Computed values

Calculations on cleavage on the (110) plane of NiGa (Pm-3m) (cut between atomic planes 2.03 Å apart, with Ni and Ga outermost on both sides) with r2SCAN yield a decohesion stress at 1.4 Å opening without atomic relaxation of 8.93 GPa, a decohesion stress at 1.9 Å opening without atomic relaxation of 3.76 GPa, a decohesion stress at 2.6 Å opening without atomic relaxation of 1.54 GPa and a decohesion stress at 3.6 Å opening without atomic relaxation of 0.47 GPa.
Calculations on the reaction Ru(MeCp)2* → Ru(cyclo[C(CH2)CHCHCHCH])(MeCp)* + H* on Ru(0001) precovered with 7.5 NH per nm² (1.59 nm² cell) with harmonic transition-state theory on optB88-vdW//rev-vdW-DF2 (remark: the same calculation in rev-vdW-DF2 missed its lab check on clean surfaces' barriers; the layer has a lower arrangement that the search missed; may be too fast, as any rise to the separated fragments isn't counted) yield a log10 of the forward rate coefficient in s⁻¹ at 200 °C of 0.9, a log10 of the forward rate coefficient in s⁻¹ at 300 °C of 3.0 and a log10 of the forward rate coefficient in s⁻¹ at 400 °C of 4.5.
With PBEsol on HSE06 geometries, we obtain for As on N's site next to interstitial F in wurtzite GaN (P63mc) (charge 0, spin 1/2, about Cs symmetry, nucleus: Ga with 3 N at 1.93 to 1.94 Å and 1 As at 2.30 Å, 2.3 Å from the atom with the most spin, mean of 2 alike) (remark: this charge is never the stable one; the isotropic part lacks core polarization) a ⁶⁹Ga isotropic hyperfine coupling of -6.84 MHz and a ⁶⁹Ga anisotropic hyperfine parameter b (A∥ = a + 2b) of 2.03 MHz.
Calculations on the fragmentation Ta(CH3OH)(CH3O)(NH2)(a) → Ta(CH3O)(NH2)(a) + CH3OH(a) on (10-11)-oriented ε-TaN with nitrogen termination with harmonic transition-state theory on rev-vdW-DF2 (remark: this method missed its lab check on barriers) yield a log10 of the forward rate coefficient in s⁻¹ at 200 °C of 7.8, a log10 of the forward rate coefficient in s⁻¹ at 300 °C of 8.9, a log10 of the forward rate coefficient in s⁻¹ at 400 °C of 9.8 and a log10 of the reverse reaction rate per site in s⁻¹ at unit coverages and 300 °C of 4.7.
With r2SCAN molecular dynamics, we obtain for the recoil ejection of Cl from the surface of initially bare α-Al2O3(0001), then modified (added HCl: 0.7 per nm²) (kick along the outward normal to the Cl atom, which has 1 Cl-Al bond to the surface and is outermost, 1.37 nm² cell at 0 K, one trajectory after a recoil of 6.718 eV) a spin moment inside the atomic spheres of the chlorine at 8.79 fs of 0.00 μB, a spin moment inside the atomic spheres of the chlorine at 19.29 fs of 0.00 μB, a spin moment inside the atomic spheres of the chlorine at 29.79 fs of 0.00 μB, a spin moment inside the atomic spheres of the chlorine at 41.79 fs of 0.00 μB and a spin moment inside the atomic spheres of the chlorine at 55.29 fs of 0.00 μB.
Calculations on the etch step (*N)2(*NH)SiF + HF(g) + HF(g) → (*N)(*NH)SiF2 + *NH + HF(g) (HF breaking the Si-N back bond (to *N), with a second HF as the proton's relay) on F/NH-terminated β-Si3N4(0001) (6.0 F/nm², 6.0 NH/nm²) (1.50 nm² surface cell) with HSE06-D3(BJ)//r2SCAN+rVV10 with a CCSD(T) cluster correction (remark: not checked against measurements) yield an E(slab with both reactants co-adsorbed) − E(slab) − ΣE(isolated molecules) of -0.54 eV.
Calculations on an extra hydrogen atom in an interstitial position near the Al2O3/SiC(0001) boundary (4H polytype) (depth 2.4 Å in the amorphous Al2O3 from interface 2 with the C-face (000-1) 4H-SiC, bonds to 1 O when charged +1, to 2 Al when charged -1) with HSE06 (remark: one site in one model; one charge is only metastable; the H stays a proton, with its electrons on the stack's own atoms; its depth differs with its charge; this method missed its lab check) yield a (+1/0) charge transition level above the VBM of 4H-SiC of 3.89 eV, a +1/0 transition level below the CBM of 4H-SiC of -0.76 eV, a thermodynamic charge-state transition energy (+1/0) measured from the valence band top of amorphous Al2O3 of 6.12 eV, an E_CBM(a-Al2O3) − ε(+1/0) of -0.68 eV, a (0/-1) charge transition level above the VBM of 4H-SiC of -0.32 eV and a 0/-1 transition level below the CBM of 4H-SiC of 3.46 eV.
Calculations on polar Pca2₁ HfO2 containing Mg on 6.25% of cation sites together with compensating O-site vacancies on 3.12% of O sites ((001)-oriented film at -2% biaxial strain, single Hf30Mg2O62 special quasirandom structure) with r2SCAN+rVV10 (remark: not checked against measurements) yield an a lattice parameter of 5.100 Å, a lattice constant b of 4.923 Å and a c lattice parameter of 5.124 Å.